Relaxed structures from a DFT study of these cases:
- C on O's site with added F near the interface of amorphous Al2O3 on amorphous InGaZnO4
- C on O's site near the interface of amorphous Al2O3 on amorphous InGaZnO4

They can include metastable forms and reference structures, such as a clean host or a free molecule. Learned potentials proposed many of the starting structures, and made any amorphous part.

A periodic cell (Al52CGa20In20O157Zn20, charge +6), relaxed in r2SCAN:
270
Lattice="11 0 0 0 11 0 0 0 25.6374" pbc="T T T"
Ga 8.304 3.705 0.297
O 7.554 9.432 0.313
O 0.266 9.872 0.293
In 2.577 3.9 0.493
Zn 6.907 0.21 0.65
Zn 3.501 0.549 0.698
O 5.664 7.188 0.745
Ga 5.684 5.262 1.018
O 9.011 5.257 1.125
In 10.943 6.092 1.053
In 3.531 7.431 1.149
In 9.411 9.028 1.085
O 5.797 3.157 1.183
O 1.38 7.655 1.253
O 3.843 5.297 1.447
O 9.107 2.599 1.57
Zn 0.003 2.833 1.632
O 3.297 9.905 1.72
O 0.424 0.913 1.786
O 3.018 2.169 1.759
Zn 1.448 9.604 1.864
O 0.996 4.429 2.139
O 5.852 0.185 2.436
Ga 5.752 2.03 2.555
O 9.833 7.463 2.561
O 8.845 10.476 2.559
O 6.47 5.491 2.741
Zn 8.564 5.802 2.929
Ga 10.412 0.212 3.128
O 4.217 7.696 3.13
Zn 8.848 2.811 3.422
In 4.277 9.854 3.521
Ga 2.856 2.047 3.55
O 0.506 9.664 3.617
O 7.158 2.059 3.784
Zn 4.99 4.648 3.781
Ga 1.663 4.844 3.761
O 4.628 2.635 3.93
In 6.154 7.292 3.894
Ga 10.902 7.879 4.004
In 7.406 10.874 4.14
O 9.575 4.363 4.335
O 1.158 6.541 4.258
O 3.014 0.478 4.531
O 10.126 1.43 4.47
O 1.671 3.08 4.593
O 3.295 5.079 4.641
O 6.01 9.33 4.605
O 8.05 6.818 4.704
Zn 3.117 7.058 4.688
Zn 1.666 10.125 5.145
O 6.311 4.307 5.243
O 3.138 8.902 5.3
Ga 6.021 2.49 5.424
Zn 10.836 3.2 5.428
O 8.768 10.014 5.515
O 5.188 6.77 5.702
In 8.281 4.941 5.842
O 10.664 8.039 5.851
O 6.899 0.99 6.011
In 9.839 0.531 6.434
Zn 3.413 0.866 6.425
In 8.577 8.114 6.375
In 2.824 3.885 6.491
In 4.794 8.543 6.613
O 4.56 2.536 6.653
Zn 0.227 6.269 6.815
O 0.768 10.631 6.787
O 0.811 4.435 6.857
Zn 5.661 5.285 6.911
O 9.867 2.567 7.044
O 9.23 6.231 7.276
O 4.545 10.567 7.342
Ga 0.443 8.936 7.426
O 7.355 4.138 7.538
O 6.892 8.656 7.501
O 3.877 5.14 7.718
O 1.498 7.498 7.702
In 6.729 10.791 7.679
O 2.52 2.044 7.907
O 8.661 0.406 8.205
In 8.076 2.463 8.487
Ga 4.374 2.139 8.613
In 0.094 3.396 8.645
O 10.034 9.034 8.6
O 4.319 8.198 8.669
O 6.125 1.605 8.859
Zn 8.22 5.484 8.895
O 6.195 5.929 8.987
Ga 4.345 9.961 9.159
Zn 2.344 7.181 9.335
Zn 1.775 0.962 9.399
Ga 4.58 5.193 9.399
O 9.23 3.928 9.62
In 6.508 7.929 9.556
O 0.014 1.526 9.657
O 3.679 0.532 9.815
O 6.132 10.034 9.784
In 9.692 0.007 10.022
O 4.278 3.43 10.002
O 1.378 4.301 10.01
Ga 10.046 7.961 10.126
O 1.365 9.996 10.094
O 8.437 7.047 10.173
O 3.507 6.156 10.535
O 0.579 7.07 10.54
O 8.218 1.458 10.629
Zn 6.423 0.761 10.721
O 3.036 8.73 10.798
Ga 2.731 3.549 11.015
C 2.148 9.637 10.987
O 9.742 9.402 11.28
O 2.095 1.867 11.555
In 8.807 3.156 11.6
O 6.002 7.495 11.599
In 0.752 5.409 11.723
Zn 3.628 0.783 11.834
Ga 4.255 7.259 11.784
Zn 7.804 6.692 12.091
O 5.352 1.213 12.235
O 2.184 10.242 12.179
O 10.704 3.496 12.372
O 8.035 4.835 12.483
Ga 0.579 1.8 12.614
O 2.63 4.528 12.554
O 10.304 0.524 12.905
Ga 9.882 9.482 13.133
O 8.436 8.085 13.294
O 3.456 7.551 13.36
Ga 2.212 8.885 13.481
O 7.871 2.272 13.629
O 0.463 8.433 13.608
Ga 6.039 1.948 13.731
O 0.079 5.701 13.663
O 5.807 3.809 13.924
Zn 3.954 4.345 13.887
Al 7.665 4.186 14.094
O 0.85 2.457 14.303
Al 10.91 4.026 14.258
O 6.438 10.315 14.256
Ga 7.133 8.685 14.393
Al 0.388 7.031 14.75
In 9.297 1.103 14.873
O 9.482 10.007 14.865
O 9.288 3.806 14.989
O 3.057 9.378 15.028
O 7.412 5.699 15.069
O 4.101 5.783 15.347
Al 3.719 7.588 15.326
O 5.337 1.53 15.423
O 5.673 7.699 15.359
O 1.956 6.854 15.493
O 3.115 3.488 15.672
Al 6.183 0.018 15.823
O 0.722 4.339 15.928
Al 5.794 5.811 15.875
O 10.133 7.296 15.932
Al 1.336 2.546 16.052
Al 2.402 5.156 16.055
Al 2.123 10.4 16.064
Al 8.528 6.54 16.23
O 2.28 1.074 16.265
O 8.013 8.363 16.267
Al 9.827 9.066 16.35
O 7.815 0.433 16.351
Al 4.595 2.825 16.443
O 0.558 9.702 16.435
O 10.5 1.946 16.518
Al 9.6 3.528 16.803
O 5.703 4.2 16.77
O 5.454 9.823 16.895
Al 6.407 8.276 17.057
O 8.839 5.145 17.283
O 3.857 7.748 17.312
O 7.956 2.852 17.403
O 6.668 6.452 17.427
Al 7.172 4.386 17.737
O 2.442 5.298 17.809
O 2.745 10.227 17.75
Al 7.838 1.196 17.924
O 4.269 2.044 17.968
O 1.521 2.663 18.015
Al 4.187 9.343 18.001
Al 2.626 1.192 18.215
Al 0.938 9.633 18.191
Al 2.688 6.92 18.41
O 10.077 9.164 18.428
O 10.29 3.547 18.531
O 1.318 8.001 18.615
O 6.413 0.551 18.723
Al 10.858 1.835 18.699
Al 1.128 4.357 18.681
O 0.871 0.272 18.838
O 9.302 0.862 18.831
O 6.684 8.541 18.799
O 0.079 5.781 18.897
Al 9.415 5.087 19.253
Al 7.166 6.829 19.269
O 8.912 6.902 19.325
Al 10.657 7.45 19.306
O 7.406 4.826 19.421
Al 5.087 1.575 19.537
O 4.505 9.377 19.742
Al 9.417 10.329 19.688
O 3.321 0.951 19.914
Al 6.331 10.009 19.91
O 3.428 6.768 19.989
O 1.882 4.264 20.347
O 0.449 1.949 20.459
O 5.969 2.844 20.498
O 5.907 6.439 20.455
O 7.959 10.206 20.577
Al 0.946 0.229 20.76
Al 6.112 4.659 20.873
Al 4.801 7.797 20.85
O 2.054 9.792 20.864
O 5.524 0.4 20.954
O 9.733 4.752 20.964
O 0.07 7.511 21.024
Al 3.724 10.544 21.009
Al 2.923 5.499 21.114
O 10.445 10.335 21.068
Al 1.294 3.029 21.498
O 6.161 8.829 21.534
O 4.349 4.603 21.699
Al 1.64 8.189 21.812
Al 6.582 1.688 21.865
Al 0.014 5.807 21.854
O 3.561 8.221 22.097
O 1.773 6.291 22.186
Al 7.573 9.632 22.213
O 8.254 2.338 22.274
Al 8.862 4.189 22.422
O 7.172 4.856 22.355
O 2.663 2.47 22.54
O 0.953 0.49 22.558
O 0.388 3.976 22.637
O 3.825 10.942 22.808
Al 10.588 10.23 22.89
Al 4.119 3.376 22.957
O 9.051 9.075 23.025
O 6.977 0.116 23.079
O 9.751 5.933 23.133
O 5.585 2.4 23.169
Al 2.424 0.865 23.346
O 0.764 8.873 23.311
O 5.009 6.435 23.73
Al 4.11 7.899 23.721
Al 6.573 5.759 23.753
Al 9.249 7.457 23.792
Al 5.316 10.82 23.775
Al 8.676 1.676 23.886
O 9.981 0.497 24.229
O 9.311 3.509 24.236
Al 0.1 3.883 24.334
O 7.562 7.164 24.259
O 5.329 9.123 24.31
O 4.051 3.463 24.729
O 2.803 8.035 24.869
O 2.118 0.497 25
Al 5.698 2.605 25.043
Al 1.033 8.397 25.04
O 6.699 4.59 25.135
O 7.483 1.927 25.205
O 1.026 5.106 25.186
O 10.273 7.641 25.247
O 5.169 0.787 25.284
Al 6.516 8.205 25.255
O 0.601 2.543 25.371
Al 0.414 0.703 25.529

A periodic cell (Al52CGa20In20O157Zn20, charge +6), relaxed in r2SCAN:
270
Lattice="11 0 0 0 11 0 0 0 25.6374" pbc="T T T"
Ga 8.306 3.727 0.312
O 7.558 9.46 0.3
O 0.277 9.896 0.296
In 2.574 3.918 0.479
Zn 6.932 0.24 0.71
Zn 3.523 0.571 0.708
O 5.686 7.206 0.782
Ga 5.68 5.267 1.033
In 10.916 6.122 1.048
In 3.524 7.443 1.147
In 9.408 9.066 1.078
O 5.806 3.179 1.205
O 8.982 5.287 1.159
O 1.37 7.679 1.24
O 3.834 5.318 1.421
O 9.102 2.623 1.593
Zn 10.993 2.854 1.642
O 0.43 0.939 1.797
O 3.046 2.205 1.768
O 3.26 9.958 1.75
Zn 1.42 9.608 1.903
O 0.96 4.471 2.104
O 5.82 0.255 2.442
O 8.792 10.555 2.51
Ga 5.686 2.089 2.606
O 9.789 7.512 2.565
O 6.408 5.488 2.787
Zn 8.521 5.842 2.963
Ga 10.363 0.256 3.109
O 4.119 7.729 3.132
Zn 8.778 2.863 3.426
Ga 2.771 2.069 3.546
In 4.192 9.882 3.57
Ga 1.575 4.893 3.738
O 0.447 9.711 3.655
Zn 4.921 4.673 3.803
O 7.09 2.149 3.852
In 6.07 7.342 3.869
O 4.548 2.649 4.008
Ga 10.825 7.928 4.033
In 7.321 10.921 4.12
O 1.079 6.584 4.255
O 9.456 4.404 4.385
O 2.914 0.506 4.545
O 10.073 1.457 4.467
O 1.552 3.121 4.52
O 5.959 9.358 4.547
O 3.213 5.092 4.6
O 7.946 6.845 4.712
Zn 3.051 7.076 4.707
Zn 1.581 10.169 5.221
O 3.023 8.921 5.345
Zn 10.733 3.217 5.45
O 6.155 4.348 5.369
O 8.715 10.027 5.436
Ga 5.912 2.513 5.501
O 5.039 6.878 5.663
In 8.139 4.978 5.884
O 10.541 8.057 5.874
O 6.651 0.924 5.982
In 9.778 0.515 6.385
Zn 3.336 0.949 6.436
In 2.649 3.896 6.42
In 8.403 8.176 6.38
In 4.621 8.566 6.73
O 4.456 2.589 6.816
O 0.631 4.478 6.806
Zn 10.984 6.248 6.769
Zn 5.437 5.409 6.879
O 0.706 10.559 6.957
O 9.833 2.5 7.088
O 9.02 6.312 7.312
O 4.386 10.608 7.375
O 2.002 2.125 7.496
O 6.723 8.693 7.531
Ga 0.356 8.818 7.489
O 7.38 4.071 7.613
O 3.586 5.281 7.568
In 6.566 10.812 7.72
O 1.246 7.315 7.846
O 8.543 0.394 8.094
In 8.142 2.47 8.6
In 0.179 3.286 8.598
O 9.85 9.023 8.559
Ga 4.464 2.279 8.691
Zn 1.656 0.683 8.771
O 5.918 5.93 8.788
O 4.149 8.325 8.787
Zn 8.043 5.442 8.902
O 6.16 1.648 8.954
Ga 4.228 5.363 9.262
Ga 4.142 10.084 9.264
Zn 1.521 6.514 9.534
O 3.529 0.836 9.55
O 0.123 1.403 9.646
In 6.098 7.859 9.663
In 9.745 10.92 9.739
O 9.346 3.947 9.766
O 1.557 9.778 9.801
O 3.988 3.598 9.899
O 5.954 10.03 9.858
O 1.174 4.454 10.096
Ga 9.599 7.972 10.063
O 8.053 7.009 10.167
O 3.214 6.383 10.387
O 8.266 1.274 10.543
O 10.903 6.86 10.565
Zn 6.46 0.669 10.743
C 1.962 9.533 10.973
Ga 2.516 3.718 11.131
O 9.49 9.478 11.17
O 3.226 9.877 11.327
In 10.405 5.142 11.484
Zn 3.683 0.954 11.563
O 5.707 6.897 11.604
O 2.184 2.026 11.826
In 9.094 2.446 11.91
O 1.309 8.973 11.897
Ga 3.982 6.456 12.046
Zn 7.516 6.468 12.094
O 5.399 1.212 12.219
O 10.82 3.344 12.426
O 8.393 4.728 12.449
O 3.284 4.74 12.482
O 10.181 0.659 12.874
Ga 0.973 1.293 13.018
Ga 9.436 9.604 12.957
O 8.241 8.08 13.117
Ga 2.745 9.272 13.279
O 3.518 7.606 13.368
O 0.104 5.648 13.607
Ga 6.128 1.868 13.725
O 7.977 2.132 13.717
O 1.876 10.853 13.816
O 6.044 3.743 13.903
Zn 4.179 4.148 13.998
Al 0.004 3.939 14.141
Al 7.849 4.148 14.074
O 6.616 10.323 14.245
O 0.941 2.457 14.423
Ga 7.074 8.594 14.393
O 9.67 9.879 14.72
In 9.428 1.006 14.988
O 9.415 3.732 15.006
O 7.524 5.671 15.026
O 3.308 9.305 15.104
Al 0.505 6.284 15.183
O 4.241 5.748 15.305
Al 3.763 7.573 15.275
O 5.472 1.5 15.449
O 5.758 7.656 15.365
O 2.092 6.798 15.6
O 3.252 3.449 15.706
Al 2.127 10.496 15.657
O 0.871 4.531 15.831
Al 6.314 10.98 15.833
Al 5.916 5.793 15.861
O 10.22 7.168 15.961
Al 1.446 2.552 16.126
Al 2.683 5.135 16.116
O 8.113 8.337 16.207
O 2.358 1.081 16.313
Al 8.562 6.506 16.276
Al 9.976 8.96 16.263
O 0.638 9.711 16.32
O 7.964 0.335 16.391
Al 4.721 2.76 16.495
O 10.594 1.935 16.567
Al 9.607 3.451 16.837
O 5.785 4.185 16.775
O 5.588 9.793 16.891
Al 6.513 8.258 17.075
O 8.891 5.069 17.273
O 4.024 7.685 17.341
O 7.985 2.78 17.411
O 6.814 6.436 17.392
O 2.822 10.223 17.668
Al 7.235 4.332 17.771
O 2.6 5.253 17.862
Al 4.241 9.337 17.927
Al 7.916 1.13 17.965
O 4.345 2.011 17.996
O 1.606 2.686 18.012
Al 1.099 9.64 18.045
Al 2.696 1.097 18.181
Al 2.809 6.914 18.413
O 10.19 9.129 18.362
O 10.341 3.513 18.538
O 1.426 7.992 18.533
O 6.47 0.521 18.719
Al 10.938 1.808 18.709
Al 1.244 4.348 18.719
O 0.955 0.251 18.803
O 9.39 0.823 18.841
O 0.173 5.758 18.818
O 6.817 8.512 18.803
Al 9.514 5.071 19.238
Al 10.777 7.447 19.237
Al 7.268 6.809 19.286
O 9.017 6.874 19.271
O 7.476 4.814 19.432
Al 5.139 1.544 19.559
O 4.586 9.355 19.697
Al 9.511 10.26 19.655
O 3.376 0.914 19.913
Al 6.401 9.978 19.896
O 3.474 6.76 20.024
O 0.53 1.926 20.445
O 1.921 4.269 20.396
O 5.968 6.428 20.434
O 6.018 2.835 20.502
O 8.041 10.184 20.553
Al 1.03 0.196 20.73
Al 4.861 7.79 20.837
Al 6.158 4.652 20.885
O 2.129 9.765 20.862
O 5.593 0.38 20.953
O 9.801 4.763 20.953
O 0.173 7.482 20.965
O 10.527 10.299 21.043
Al 3.796 10.509 21.003
Al 2.973 5.503 21.157
Al 1.324 3.007 21.522
O 6.226 8.82 21.519
O 4.404 4.601 21.716
Al 1.7 8.187 21.809
Al 6.629 1.686 21.88
Al 0.071 5.817 21.856
O 3.628 8.226 22.094
O 1.824 6.29 22.232
Al 7.626 9.646 22.199
O 8.299 2.353 22.282
Al 8.918 4.207 22.421
O 7.221 4.869 22.36
O 1.01 0.481 22.534
O 2.703 2.469 22.55
O 0.395 3.955 22.646
O 3.881 10.942 22.804
Al 10.639 10.238 22.871
Al 4.159 3.37 22.97
O 9.097 9.086 23.013
O 7.022 0.123 23.077
O 9.789 5.958 23.112
O 5.625 2.402 23.178
Al 2.472 0.853 23.34
O 0.799 8.869 23.302
Al 4.144 7.908 23.729
Al 6.603 5.763 23.763
O 5.04 6.441 23.751
Al 9.272 7.473 23.788
Al 5.363 10.827 23.791
Al 8.707 1.694 23.899
O 10.027 0.523 24.213
O 9.329 3.538 24.257
Al 0.116 3.895 24.346
O 7.59 7.171 24.269
O 5.36 9.127 24.312
O 4.073 3.463 24.736
O 2.827 8.058 24.869
O 2.145 0.514 24.996
Al 1.05 8.414 25.045
Al 5.721 2.611 25.062
O 6.707 4.598 25.147
O 7.508 1.943 25.217
O 1.022 5.139 25.178
O 10.28 7.668 25.245
O 5.194 0.797 25.293
Al 6.535 8.208 25.269
O 0.628 2.564 25.388
Al 0.444 0.721 25.531

A periodic cell (Al52CGa20In20O157Zn20, charge +6), relaxed in r2SCAN:
270
Lattice="11 0 0 0 11 0 0 0 25.6374" pbc="T T T"
Ga 8.286 3.725 0.289
O 7.534 9.458 0.288
O 0.25 9.894 0.277
In 2.552 3.922 0.477
Zn 6.905 0.239 0.684
Zn 3.492 0.59 0.71
O 5.661 7.206 0.755
Ga 5.663 5.275 1.011
O 8.966 5.281 1.135
In 10.898 6.118 1.051
In 3.505 7.444 1.13
In 9.385 9.063 1.066
O 5.771 3.194 1.176
O 1.35 7.677 1.227
O 3.818 5.321 1.42
O 9.076 2.626 1.575
Zn 10.97 2.854 1.62
O 0.394 0.939 1.776
O 2.988 2.214 1.77
O 3.233 9.979 1.752
Zn 1.399 9.611 1.873
O 0.94 4.456 2.121
O 5.799 0.258 2.417
O 8.769 10.55 2.499
Ga 5.684 2.092 2.566
O 9.759 7.499 2.552
O 6.405 5.515 2.761
Zn 8.489 5.849 2.929
Ga 10.336 0.264 3.093
O 4.128 7.748 3.102
Zn 8.775 2.873 3.414
Ga 2.774 2.086 3.558
O 0.399 9.692 3.596
In 4.197 9.904 3.553
Ga 1.567 4.89 3.748
O 7.082 2.148 3.805
Zn 4.914 4.691 3.771
In 6.073 7.37 3.854
O 4.55 2.673 3.951
Ga 10.797 7.91 4.023
In 7.323 10.935 4.101
O 1.085 6.597 4.214
O 9.478 4.406 4.375
O 10.044 1.471 4.451
O 5.961 9.383 4.529
O 2.91 0.531 4.56
O 1.565 3.121 4.592
O 3.21 5.103 4.59
O 7.944 6.856 4.709
Zn 3.043 7.09 4.654
Zn 1.569 10.152 5.099
O 6.185 4.348 5.317
O 3.03 8.931 5.309
Ga 5.89 2.516 5.45
Zn 10.726 3.245 5.46
O 8.68 10.034 5.457
O 5.035 6.896 5.634
In 8.167 5.002 5.863
O 10.542 8.054 5.862
O 6.733 0.984 5.971
In 9.768 0.526 6.376
In 2.678 3.91 6.444
In 8.416 8.177 6.381
Zn 3.167 0.915 6.502
O 4.414 2.558 6.692
In 4.565 8.539 6.737
Zn 5.488 5.417 6.811
O 0.691 10.643 6.759
O 0.67 4.487 6.87
Zn 0.054 6.301 6.906
O 9.88 2.511 7.11
O 9.064 6.322 7.313
O 4.369 10.618 7.348
Ga 0.367 8.954 7.405
O 3.66 5.297 7.539
O 6.688 8.698 7.494
O 7.396 4.112 7.582
In 6.593 10.814 7.655
O 1.354 7.503 7.781
O 2.288 2.156 7.92
O 8.56 0.409 8.122
In 8.078 2.459 8.518
O 9.895 9.109 8.533
Ga 4.341 2.233 8.61
In 0.131 3.334 8.65
O 5.993 6 8.713
O 6.095 1.642 8.835
O 4.089 8.328 8.844
Zn 8.067 5.497 8.898
Ga 4.366 5.318 9.206
Ga 4.19 10.117 9.165
Zn 1.782 1.115 9.567
Zn 1.796 7.023 9.552
In 6.151 7.9 9.635
O 3.725 0.763 9.813
O 10.966 1.539 9.849
O 9.233 3.987 9.787
O 5.981 10.031 9.815
O 1.659 10.082 9.82
O 4.144 3.579 9.87
In 9.671 10.962 9.86
Ga 9.686 8.004 10.017
O 8.1 7.105 10.143
O 1.155 4.334 10.177
O 10.937 6.751 10.251
O 3.244 6.11 10.4
O 8.163 1.326 10.56
Zn 6.329 0.738 10.681
C 1.965 9.585 10.937
Ga 2.692 3.873 11.052
O 1.978 8.35 11.171
O 9.804 9.424 11.214
In 10.627 5.173 11.453
O 5.76 6.902 11.52
O 2.164 2.11 11.604
In 8.685 2.888 11.691
Zn 3.653 0.96 11.841
Ga 4.091 6.408 12.032
O 2.341 10.327 11.994
Zn 7.586 6.628 12.103
O 5.408 1.231 12.272
O 10.569 3.292 12.448
O 3.413 4.712 12.52
O 8.317 4.825 12.477
Ga 0.652 1.748 12.612
O 10.512 0.388 13.032
Ga 9.963 9.418 13.071
O 8.376 8.064 13.171
Ga 2.307 8.824 13.248
O 3.617 7.565 13.34
O 0.187 5.603 13.49
O 8.046 2.11 13.643
O 0.529 8.421 13.556
Ga 6.211 1.78 13.794
O 6.081 3.678 13.918
Zn 4.235 4.131 14.081
Al 7.811 4.202 14.113
Al 10.995 3.995 14.24
O 1.026 2.499 14.252
O 6.518 10.382 14.308
Ga 7.256 8.746 14.42
Al 0.475 6.954 14.591
O 9.403 9.857 14.798
In 9.409 0.959 14.911
O 3.033 9.355 14.906
O 9.369 3.85 15
O 7.462 5.704 15.057
Al 3.761 7.59 15.232
O 4.192 5.774 15.338
O 2.013 6.798 15.404
O 5.758 7.724 15.369
O 5.44 1.52 15.495
O 3.227 3.46 15.693
O 10.213 7.232 15.796
Al 6.258 0.007 15.916
O 0.814 4.326 15.893
Al 5.858 5.848 15.907
Al 1.404 2.53 16.029
Al 2.484 5.15 16.02
Al 2.142 10.366 15.98
O 2.314 1.042 16.24
Al 8.632 6.494 16.176
O 8.1 8.29 16.303
Al 9.886 8.981 16.293
O 7.918 0.364 16.411
O 0.548 9.723 16.395
O 10.555 1.937 16.451
Al 4.682 2.799 16.507
Al 9.636 3.502 16.792
O 5.76 4.195 16.77
O 5.505 9.796 16.925
Al 6.472 8.252 17.07
O 8.881 5.133 17.282
O 3.875 7.73 17.27
O 7.998 2.836 17.389
O 6.679 6.431 17.462
Al 7.219 4.381 17.742
O 2.76 10.192 17.689
O 2.489 5.282 17.782
Al 7.897 1.192 17.954
O 4.289 2.018 17.994
O 1.559 2.64 17.996
Al 4.198 9.31 17.975
Al 2.647 1.145 18.196
Al 0.961 9.623 18.151
Al 2.722 6.907 18.379
O 10.12 9.136 18.425
O 10.333 3.524 18.51
O 1.349 7.987 18.574
O 6.448 0.557 18.714
Al 10.914 1.824 18.724
Al 1.177 4.347 18.653
O 0.917 0.256 18.825
O 9.363 0.856 18.846
O 6.753 8.531 18.809
O 0.118 5.763 18.878
Al 9.458 5.072 19.253
Al 7.209 6.815 19.275
O 8.955 6.878 19.333
Al 10.697 7.437 19.294
O 7.449 4.801 19.429
Al 5.102 1.551 19.55
O 4.534 9.356 19.717
Al 9.449 10.303 19.681
O 3.336 0.907 19.906
Al 6.361 9.994 19.898
O 3.453 6.761 19.968
O 1.91 4.257 20.331
O 5.935 6.426 20.445
O 0.491 1.933 20.462
O 5.978 2.832 20.5
O 7.986 10.218 20.573
Al 0.985 0.208 20.756
Al 4.828 7.785 20.834
O 5.545 0.381 20.946
Al 6.129 4.648 20.867
O 2.077 9.767 20.857
O 9.767 4.729 20.963
O 0.102 7.495 21.011
Al 3.748 10.509 21.009
Al 2.945 5.498 21.097
O 10.477 10.321 21.058
Al 1.319 3.032 21.493
O 6.186 8.822 21.52
O 4.367 4.604 21.691
Al 1.657 8.18 21.807
Al 6.589 1.682 21.87
Al 0.039 5.801 21.855
O 3.587 8.222 22.08
O 1.803 6.287 22.18
Al 7.583 9.643 22.207
O 8.257 2.344 22.271
Al 8.865 4.194 22.414
O 7.181 4.862 22.351
O 2.683 2.462 22.524
O 0.977 0.472 22.553
O 0.425 3.985 22.637
O 3.841 10.938 22.804
Al 10.601 10.231 22.881
Al 4.126 3.381 22.951
O 9.06 9.084 23.015
O 6.98 0.123 23.079
O 9.761 5.942 23.118
O 5.589 2.406 23.167
Al 2.442 0.864 23.341
O 0.767 8.863 23.302
Al 6.572 5.768 23.744
O 5.007 6.441 23.735
Al 4.113 7.907 23.713
Al 9.248 7.465 23.778
Al 5.322 10.828 23.788
Al 8.673 1.688 23.886
O 9.987 0.517 24.213
O 9.309 3.527 24.228
O 7.56 7.174 24.248
Al 0.096 3.905 24.327
O 5.327 9.128 24.303
O 4.038 3.472 24.72
O 2.8 8.056 24.857
O 2.119 0.524 24.998
Al 5.688 2.617 25.041
Al 1.022 8.406 25.038
O 6.689 4.604 25.127
O 7.477 1.948 25.203
O 1 5.138 25.183
O 10.252 7.66 25.241
O 5.16 0.805 25.285
Al 6.511 8.212 25.25
O 0.597 2.567 25.367
Al 0.413 0.723 25.517
